Computed values

r2SCAN+rVV10 predicts that cation-codoped polar orthorhombic HfO₂ containing Ca (6.25% of cation sites) and Mo (6.25% of cation sites) (fully relaxed, single Hf₂₈Ca₂Mo₂O₆₄ SQS) has a volume per cation site of 33.28 Å³ and a mean polar displacement of the anions from their fluorite sites of 0.280 Å.

scalar-relativistic r2SCAN gives an isolated neutral K–Pd atom pair (positive sign corresponds to δ+ on Pd, lowest electronic state obtained) a dipole moment (0.25 Å apart) of 0.19 D, a dipole moment (0.3 Å apart) of 0.01 D, a dipole moment (0.35 Å apart) of -1.45 D, a dipole moment (0.4 Å apart) of -3.59 D, a dipole moment (0.45 Å apart) of -4.24 D and a dipole moment (0.5 Å apart) of -3.19 D.

a collision-limit estimate on ωB97M-V//PBE0-D3(BJ) predicts that the gas-phase reaction ScCl2(NHtBu) → ScCl2 + NHtBu (remark: not checked against measurements) has a log10 of an upper bound on the high-pressure rate constant in s⁻¹ (200 °C) of -24.1, a log10 of an upper bound on the high-pressure rate constant in s⁻¹ (300 °C) of -16.5 and a log10 of an upper bound on the high-pressure rate constant in s⁻¹ (400 °C) of -11.1.

rev-vdW-DF2 gives CF₂ adsorbed on Ru(0001) with an C precoverage of 3.9 nm⁻² (1.02 nm² of surface per periodic cell) (remark: the search may have missed a lower arrangement of the layer) a shortest bond from adsorbate C to surface Ru of 2.07 Å and a longest F-C bond length within the adsorbate of 1.40 Å.

ωB97M-V/SMD//B3LYP-D4 gives Si–Ge bond cleavage in Si(GeH₃)(OH)₂-GeH₃ (a cluster model of SiGe) by HF in aqueous solution (3 additional explicit H₂O, etchant at 1 mol L⁻¹, associative reaction path) (remark: this method missed its lab check; the change with temperature is unreliable; ωB97M-V's barriers for Ge and SiGe are far above those from measured etch rates) a Gibbs energy barrier at 80 °C (largest rise from the reactants or any minimum reached first) of 64.6 kJ/mol and a log10 of the Eyring rate per bond in s⁻¹ (80 °C, 1 mol/L of etchant) of 3.3.

r2SCAN+rVV10 gives the reaction O-H* + RuCp2 → O-Ru(C5H5)* + CpH (RuCp2 = bis(cyclopentadienyl)ruthenium) at a full inhibitor layer of bis(dimethylamino)dimethylsilane (bound by SiMe2(NMe2)2 + H* → SiC4H12N* + C2H7N; 2.1 per nm²) on a-SiO₂ (4.1 OH/nm²) (cell footprint 1.45 nm²) (remark: not checked against measurements; one patch of a glass that a learned potential made; the slab has a lower form) a reaction energy (from the separated reactants to the adsorbed products) of 1.06 eV.

HSE gives an O vacancy with added 2 H near the interface of amorphous Al2O3 on amorphous InGa3Zn2O8 (4.9 Å into the amorphous InGa3Zn2O8 from interface 1) (remark: one site in one model; the passivant doesn't stay bonded at the defect; not checked against measurements) a binding energy (positive if bound) relative to 2 free H atoms (Fermi level at the CBM of amorphous InGa3Zn2O8) of 5.08 eV.

PBE0-D3(BJ)//ωB97X-D3(BJ) gives gaseous Ru(MeCp)H (name: hydrido(methylcyclopentadienyl)ruthenium) (remark: not checked against measurements) a vertical ionization energy of 7.16 eV, an adiabatic ionization energy of 6.87 eV and a vertical electron affinity of 0.37 eV.